Calculated properties

O_i at the Si-terminated core of the 90° Shockley partial in carborundum (F-43m) (Burgers vector 1/6⟨112⟩, line along ⟨110⟩, glide plane (111), core structure: glide set, with the double-period reconstruction, one defect per 12.3 Å of line) was studied in HSE06 on r2SCAN geometries (remark: the same calculation in r2SCAN missed its lab check in Si), where its dislocation binding energy of the defect with charge 0, positive if attractive equals 3.46 eV. Within DFT-r2SCAN, Ge_In substitutional defect at a 90° Shockley partial with P core in indium(III) phosphide (F-43m) (Burgers vector 1/6⟨112⟩, line along ⟨110⟩, glide plane (111), core structure: glide set, with the double-period reconstruction, one defect per 16.7 Å of line) (remark: this method missed its lab check in Si; includes the potential of a charged line, which depends on the cell) is found to have a segregation energy to the dislocation with EF at VBM + 0.49 eV, sign chosen so that positive means attraction of 0.18 eV and a segregation energy to the dislocation with EF at VBM + 1.03 eV, sign chosen so that positive means attraction of 0.59 eV. Interstitial lithium atom at a 90° Shockley partial dislocation in carbon (Fd-3m) (Burgers vector 1/6⟨112⟩, line along ⟨110⟩, glide plane (111), core structure: glide set, with the double-period reconstruction, one defect per 10.1 Å of line) was studied in DFT-r2SCAN (remark: this method missed its lab check in Si), where its segregation energy to the dislocation with EF at VBM + 0.01 eV, sign chosen so that positive means attraction equals 2.44 eV and its segregation energy to the dislocation with EF at VBM + 3.88 eV, sign chosen so that positive means attraction equals 4.29 eV. Within DFT-r2SCAN, zinc replacing silicon at the Shockley partial of 90° character in elemental silicon (Fd-3m) (Burgers vector 1/6⟨112⟩, line along ⟨110⟩, glide plane (111), core structure: glide set, with the double-period reconstruction, one defect per 15.4 Å of line) (remark: this method missed its lab check) is found to have a segregation energy to the dislocation with EF at VBM + 0.07 eV, sign chosen so that positive means attraction of 1.02 eV and a segregation energy to the dislocation with EF at VBM + 0.59 eV, sign chosen so that positive means attraction of 0.63 eV. Na on Al's site at the threading edge (a-type) dislocation in AlN (P63mc) (Burgers vector 1/3⟨11-20⟩, line along [0001], glide plane (1-100), core structure: 4 ring, one defect per 10.0 Å of line) was studied in HSE06 on r2SCAN geometries (remark: the same calculation in r2SCAN missed its lab check in Si; the clean core has a lower form, which was corrected for), where its segregation energy to the dislocation with EF at VBM + 0.5 eV, sign chosen so that positive means attraction equals 2.95 eV and its segregation energy to the dislocation with EF at VBM + 3.72 eV, sign chosen so that positive means attraction equals 2.96 eV. Ni_Ga at the perfect basal screw dislocation in gallium(III) nitride (P63mc) (Burgers vector 1/3⟨11-20⟩, line along ⟨11-20⟩, core structure: shuffle set, in the middle of a six-membered ring, one defect per 12.7 Å of line) was studied in DFT-r2SCAN (remark: this method missed its lab check in Si), where its segregation energy to the dislocation with EF at VBM + 0.16 eV, sign chosen so that positive means attraction equals 0.71 eV and its segregation energy to the dislocation with EF at VBM + 2.15 eV, sign chosen so that positive means attraction equals 0.93 eV. Substitutional N on the As site at the As-core 30° Shockley partial in gallium(III) arsenide (F-43m) (Burgers vector 1/6⟨112⟩, line along ⟨110⟩, glide plane (111), core structure: glide set, with its core atoms paired along the line, one defect per 16.0 Å of line) was studied in HSE06 on r2SCAN geometries (remark: the same calculation in r2SCAN missed its lab check in Si; includes the potential of a charged line, which depends on the cell), where its segregation energy to the dislocation with EF at VBM + 0.12 eV, sign chosen so that positive means attraction equals 0.64 eV and its segregation energy to the dislocation with EF at VBM + 0.93 eV, sign chosen so that positive means attraction equals 1.15 eV.